DFT results

Ta(NtBu)(NEt2)3 adsorbed on bare cubic TaN(100), distorted, non-dissociative adsorption, θ = 0.43 nm⁻² | r²SCAN+rVV10 (remark: the thin slab distorts; the surface is metastable, as it has a lower form) | shortest bond from adsorbate N to surface Ta: 2.15 Å | shortest bond from adsorbate H to surface Ta: 2.24 Å | shortest bond from adsorbate Ta to surface N: 1.92 Å | largest change in Ta-N bond length on adsorption: 0.303 Å | largest change in C-N bond length on adsorption: 0.053 Å | largest change in C-H bond length on adsorption: -0.018 Å